{"formula": "Ta3NbO10", "sg": "Cm", "case": "under biaxial strain of -0.8% in the (001) plane", "xc": "GW (G0W0@r2SCAN)", "calculated smallest valence-to-conduction band gap at the same k-point [eV]": 3.503}
{"formula": "Na6H2ClF3", "sg": "Cm", "xc": "HSE06", "calculated smallest valence-to-conduction band gap at the same k-point [eV]": 5.020, "G_VRH [GPa]": 20.50, "Young's modulus E in the Hill approximation [GPa]": 50.71, "Hill-averaged Poisson ratio": 0.236, "longitudinal wave velocity of the polycrystalline aggregate [km s⁻¹]": 5.209, "S-wave velocity of the polycrystalline material [km s⁻¹]": 3.060}
{"formula": "C6H6N2O2Te", "sg": "P-1", "case": "at 2 GPa", "xc": "HSE06+D3(BJ)", "calculated smallest valence-to-conduction band gap at the same k-point [eV]": 2.893}
{"formula": "InAl4N2P3", "sg": "R3m", "xc": "evGW0@r2SCAN", "calculated smallest valence-to-conduction band gap at the same k-point [eV]": 0.939}
{"formula": "C18H12BrN3O3", "sg": "P-1", "xc": "HSE06+D3", "calculated smallest valence-to-conduction band gap at the same k-point [eV]": 3.088}
{"formula": "MgZnSSe", "sg": "P2/m", "xc": "HSE06", "remark": "doubtful", "calculated smallest valence-to-conduction band gap at the same k-point [eV]": 0.724}
{"formula": "ScInAl2N4", "sg": "P4/mmm", "xc": "HSEsol", "calculated smallest valence-to-conduction band gap at the same k-point [eV]": 3.268}
{"formula": "C5FeS5", "sg": "C2/c", "xc": "rMGGAC", "calculated smallest valence-to-conduction band gap at the same k-point [eV]": 2.344}
{"formula": "Sn2Ge5Se3Te4", "sg": "Cm", "case": "under biaxial strain of +3% in the (100) plane", "xc": "evGW@r2SCAN", "calculated smallest valence-to-conduction band gap at the same k-point [eV]": 0.276}
{"formula": "methane", "sg": "I-43m", "case": "pressurized to 1 GPa", "xc": "vdW-DF", "calculated smallest valence-to-conduction band gap at the same k-point [eV]": 7.976}
{"formula": "Lu2S3", "sg": "Pnma", "xc": "HSEsol", "calculated smallest valence-to-conduction band gap at the same k-point [eV]": 1.423}
{"formula": "HgZnTe2", "sg": "P63mc", "xc": "LDA", "remark": "doubtful: the gap is so narrow that the bands may be crossed or inverted", "calculated smallest valence-to-conduction band gap at the same k-point [eV]": 0.145}